Compound & Symmetry & System & Theory & E_form [eV per atom] \\
\hline
PdIrSi & P-62m & - & DFT (r2SCAN) & -0.6 \\
BiInGa2O6 & R-3 & ordered R-3 structure with 100% unlike-atom pairs & DFT-PBE & -1.5 \\
Al4PAs3 & R3m & - & PET-OMat-S+D3(BJ) (machine-learned potential) & -0.4 \\
W2Ag & Fmmm & - & DFT-PBEsol & 0.4 \\
K3NaHg8 & P3m1 & - & PET-OMat-S (machine-learned potential) & -0.2 \\
Au2ZnO4 & I4_1/amd & - & revPBE+D3(BJ) & -0.2 \\
InAuPdSb & F-43m & - & DFT (LDA) & 0.1 \\
Sn2Pb3Si3 & R3m & - & DFT-PBEsol & 0.3 \\